Simulation summary

compound & system & method & remark & reaction energy (electronic) [eV] & reaction free energy at 200 °C with each gas at 1 bar [eV] & reaction free energy at 300 °C with each gas at 1 bar [eV] & reaction free energy at 400 °C with each gas at 1 bar [eV] \\
\hline
reaction Rh(cod)Cp(g) + 69/2 H2O2(g) → Rh(s) + 13 CO2(g) + 43 H2O(g) & cod: 1,5-cyclooctadiene & rev-vdW-DF2 & this method missed its lab check, putting depositions too far uphill & -106.84 & -121.01 & -123.81 & -126.53 \\
reaction Ru(C6H6)(tmm)(g) + 11 O3(g) → Ru(s) + C6H6(g) + 4 CO2(g) + 11 O2(g) + 3 H2O(g) & tmm: trimethylenemethane & RPBE//rev-vdW-DF2 & this method missed its lab check, putting depositions too far uphill & -40.57 & -45.20 & -46.21 & -47.20 \\
the reaction Mo(C6H6)2(g) + 4 O3(g) → Mo(s) + C6H6(g) + 6 CO2(g) + 3 H2(g) & - & optB88-vdW//rev-vdW-DF2 & this method missed its lab check, putting depositions too far uphill & -30.72 & -34.20 & -34.86 & -35.52 \\
the reaction Mo((CH3)3CN)2(N(CH3)2)2(g) + 2 SiH4(g) → MoSi2(s) + (CH3)3CNH2(g) + CH3C(CH2)CH3(g) + 2 CH3NCH2(g) + 3 H2(g) + NH3(g) & - & r2SCAN+rVV10//rev-vdW-DF2 & this method missed its lab check, putting depositions too far uphill & -0.23 & -3.64 & -4.31 & -4.99 \\
reaction Ir(MeCp)(chd)(g) + 63/4 O2(g) → Ir(s) + 12 CO2(g) + 15/2 H2O(g) & chd: 1,3-cyclohexadiene & optB88-vdW//rev-vdW-DF2 & this method missed its lab check, putting depositions too far uphill & -66.25 & -67.48 & -67.82 & -68.17 \\